Computed values

Hf4S5SeTe2 [Pm, #6] by rev-vdW-DF2 => energy of formation -1.4 eV/atom
Hf6Zr2N [Fm-3m, #225] by DFT-HSE06 (remark: doubtful: it includes the strain energy of another functional's geometry) => energy of formation -0.3 eV/atom
Ni2As [Fm-3m, #225] by DFT-PBEsol => energy of formation -0.2 eV/atom
Hf2S2TeSe [Imm2] by DFT-r2SCAN => energy of formation -1.5 eV/atom